{"formula": "wurtzite AlN", "sg": "P63mc", "case": "O on N's site next to Zr on Al's site, charge +1, spin 1/2, about Cs symmetry, nucleus: Al with 4 N at 1.87 to 1.90 Å, 3.3 Å from the atom with the most spin", "xc": "r2SCAN on HSE06 geometries", "²⁷Al C_Q [MHz]": -2.07, "atomic spin population (Voronoi partitioning) [electrons]": 0.015}
{"formula": "alpha-Al2O3", "sg": "R-3c", "case": "Be on Al's site, charge +2, spin 3/2, about C3 symmetry, nucleus: Al with 6 O at 1.83 to 2.00 Å, 2.0 Å from the atom with the most spin", "xc": "r2SCAN on HSE06 geometries", "²⁷Al C_Q [MHz]": 5.86, "atomic spin population (Voronoi partitioning) [electrons]": -0.016}